Calculated properties

Compound; Symmetry; Theory; Electronic DOS in a window of about ±0.2 eV centered on the Fermi energy [states/eV per atom]; Average Fermi velocity [10⁵ m/s]
CuIn2; P-3m1; RPBE; 0.362; 10.55